Simulation summary

## Ti2Nb4N3Cl5F (space group Cm, no. 8)
r2SCAN+D4 results
E_f: -1.7 eV/atom

## BaTaSe3 (space group P63/mmc, no. 194)
r2SCAN results
E_f: -1.5 eV/atom

## Hf2ZrC2N (space group P4/nmm, no. 129)
r2SCAN results
E_f: -1.4 eV/atom

## Pb3HgRu4O14 (space group C2)
r2SCAN results
E_f: -1.1 eV/atom